Simulation summary

Compound & Space group & Case & Theory & Remark & Result \\
\hline
Ru$_5$Ge & P2/m, no. 10 & +1% uniaxial strain along [010] & PBEsol & doubtful: it relaxed to a cell whose proportions differ from the given one's by over 8% & density of states within about 0.2 eV of the Fermi energy 1.064 states/eV per atom; strain energy 1.058 meV atom⁻¹; applied uniaxial stress (σ > 0 for tension) 2.500 GPa \\
KCuC$_2$ & P4/mmm, no. 123 & - & PBEsol & - & calculated band-gap energy 1.7 eV \\
PbSc$_2$S$_4$ & R$\bar{3}$m, no. 166 & - & r²SCAN+rVV10 & without LO-TO splitting & highest optical phonon frequency at Γ 350 cm-1 \\
TaGe & Fm-3m & - & MACE-MPA-0 (machine-learned potential) & - & formation energy from the elements 0.1 eV/atom \\
Au$_4$Al$_3$ & I4/mmm, no. 139 & - & PBEsol & - & B$_0$ 136 GPa \\
Co$_2$Al$_2$PbSi & Imma, no. 74 & on the lattice of Co2Al2SiGe & LDA & - & density of states within about 0.4 eV of the Fermi energy 0.508 states/eV per atom \\
MgHfN$_2$ & P3m1, no. 156 & - & HISS & - & mean atomic volume 12 A^3/atom \\
La$_3$Ga$_2$ & I4/mmm, no. 139 & -1.5% biaxial strain in the (001) plane & SCAN+rVV10 & - & density of states within about 0.2 eV of the Fermi energy 1.004 states/eV per atom; strain energy 1.998 meV atom⁻¹; ⟨σ$_∥$⟩ (tension positive) -0.713 GPa \\
CdZn$_3$W$_4$O$_{16}$ & P2, no. 3 & +2% biaxial strain in the (100) plane, other dimensions held & PBEsol & - & lowest optical-branch frequency at the BZ center (negative for an imaginary mode) 59.44 cm-1; ε$_∞$ (isotropic average) 5.219; long-wavelength refractive index n$_∞$ averaged over polarisation directions 2.284 \\
CdZn$_3$S$_3$Se & R3m, no. 160 & - & PBEsol & - & long-wavelength refractive index n$_∞$ averaged over polarisation directions 2.554 \\
Cu$_2$HgSiSe$_4$ & I$\bar{4}$2m, no. 121 & -4.5% biaxial strain in the (001) plane & r2SCAN & without LO-TO splitting & highest optical phonon frequency at Γ 427 cm-1 \\
NaInZrSe$_3$ & P2$_1$/m, no. 11 & on the lattice of AgInZrSe3 & r²SCAN0 & - & calculated band-gap energy 2.0 eV \\
indium tantalate & F$\bar{4}$3m, no. 216 & - & r2SCAN & - & lowest optical-branch frequency at the BZ center (negative for an imaginary mode) 16.37 cm-1 \\
Sc$_2$SiSe & R$\bar{3}$m, no. 166 & - & r2SCAN & - & formation energy from the elements -1.3 eV/atom \\
Sn$_2$Ge$_3$C & P3m1, no. 156 & - & MACE-MPA-0 (machine-learned potential) & - & mean atomic volume 23 A^3/atom \\
B$_3$AlP$_3$As & Amm2, no. 38 & - & PBEsol & without LO-TO splitting & highest optical phonon frequency at Γ 692 cm-1 \\
NaYOsH$_6$ & F$\bar{4}$3m, no. 216 & at 4 GPa & DD-RSH-CAM & - & calculated minimum vertical band gap 5.142 eV \\
VRu$_2$Zn & P4/mmm, no. 123 & at 4 GPa & r²SCAN+SOC & - & density of states within about 0.2 eV of the Fermi energy 0.630 states/eV per atom; average Fermi velocity 3.674 10⁵ m/s \\
Hf$_3$Fe$_2$Ni & P4/mmm, no. 123 & +3% uniaxial strain along [100], other dimensions held & MACE-MPA-0 (machine-learned potential) & - & lowest optical-branch frequency at the BZ center (negative for an imaginary mode) 53.65 cm-1 \\
In$_3$Ga$_3$NPSb$_4$ & Pmm2, no. 25 & - & SOGGA & - & density of states within about 0.4 eV of the Fermi energy 0.139 states/eV per atom \\
SrPdAs & P6$_3$/mmc, no. 194 & - & PBEsol & doubtful & c-axis ρ$_e$-ph at 300 K 440.1 μΩ·cm; total EPC strength λ 0.645 \\
strontium orthogermanate & I4/mmm, no. 139 & - & SevenNet-0 (machine-learned potential) & - & formation energy from the elements -2.5 eV/atom \\
Sr2RuGaO6 & Fm-3m & - & SCAN+rVV10 & not the ground state & m$_e$* 1.13 m₀ \\
Hg$_4$TeSe$_3$ & Pm, no. 6 & - & rVV10 & - & formation energy from the elements -0.1 eV/atom \\
platinum disulfide & P6$_3$mc, no. 186 & +1.6% biaxial strain in the (0001) plane, other dimensions held & r²SCAN+D3(BJ) & - & average nearest-neighbor distance 2.399 Å; smallest first-neighbour distance of sulfur 2.398 Å; largest S–ligand distance in the first coordination shell 2.400 Å \\
ZnAsS$_3$ & C2/m, no. 12 & +0.5% biaxial strain in the (001) plane & r²SCAN+D3(BJ) & - & calculated band-gap energy 1.9 eV \\
indium(I) selenide & C2/m, no. 12 & - & HSEsol & - & calculated band-gap energy 0.0 eV \\
tetragonal diplatinum silicide & - & -1.2% biaxial strain in the (100) plane & r2SCAN & without LO-TO splitting & highest optical phonon frequency at Γ 342 cm-1 \\
cubic BiC$_2$InY$_6$ & Fm-3m & - & HSE12 & - & largest normal-mode wavenumber at the simulation cell's Brillouin-zone center 477.6 cm-1; isotropic Poisson ratio (VRH) 0.185; longitudinal wave velocity of the polycrystalline aggregate 5.287 km/s; S-wave velocity of the polycrystalline material 3.287 km/s; Debye temperature from elastic constants 376.6 K \\
Sr$_2$Ir$_2$GaGe & P4mm, no. 99 & - & HSE06 & - & calculated band-gap energy 0.0 eV \\
Ti2W3 & R-3m & +3% biaxial strain in the (0001) plane & EAM (force field) & without LO-TO splitting & highest optical phonon frequency at Γ 292 cm-1 \\
NbAgCo$_4$ & F$\bar{4}$3m, no. 216 & - & TM & doubtful & formation energy from the elements 0.0 eV/atom \\